DFT results

Calculations on V₄MgO₁₀ [P1̄, No. 2] with r²SCAN yield an elongation of the equilibrium shape of 1.45, a flatness of the equilibrium shape of 1.05, a share of the equilibrium shape on its main form of face of 22 %, a mean surface energy of the equilibrium shape of 0.648 J/m², a formation energy of a 5 nm particle of -2.569 eV per atom and a sphericity of the equilibrium shape of 0.89.